Formula  Space group  Theory  Formation energy from the elements [eV/atom]
ScZr6TiB16  P6/mmm, no. 191  r2SCAN  -1.05
Ca2SCl2  R-3m  r²SCAN+rVV10  -2.66